Calculated properties

Calculations on monoclinic Ni$_3$CoGeSi$_3$ (Pm) ((010) plane strained biaxially by +3%) with PBEsol yield a mean density of states in a window of roughly ±0.2 eV centred on E$_F$ of 0.319 states/eV per atom, an energy difference ΔE with respect to the unstrained lattice of 5.503 meV atom⁻¹ and an average in-plane stress (tensile positive) of 2.827 GPa.